r2SCAN+rVV10 predicts that a surface O atom (bonded to 2 Hf, and to Cl of the adsorbate; 0.1 Å above the adsorbate-free surface's top heavy atom) beside reacted Cl2 (split into Cl (on Hf) and Cl (on O)) on bare, unpassivated (001) surface of the monoclinic polymorph of HfO2 (coverage = 0.95/nm2) (remark: the surface is metastable, as it has a lower form; other products may be lower) has a shortest O–Hf bond length of 2.18 Å, a length of the longest oxygen–hafnium bond of 2.34 Å and a distance from surface O to the bonded Cl atom of the adsorbate of 1.70 Å.